DFT results

r²SCAN gives Ge2 Se1 Te1 (P4/mmm, No. 123) (under 1 GPa pressure) a lattice parameter a of 4.082 Å, a lattice constant c of 5.774 Å, a density ρ of 6.071 g/cm3, a mean distance to the closest neighbouring atom of 2.887 Å, a shortest Te–X distance (X in the first shell) of 2.887 Å and a longest center-to-vertex distance in the Te coordination polyhedron of 2.887 Å.
GGA-PBEsol predicts that Co1 Fe1 Pd1 (Imm2, No. 44) (remark: doubtful) has a lattice parameter a of 2.630 Å, a unit-cell edge length b of 3.468 Å and a lattice constant c of 8.087 Å.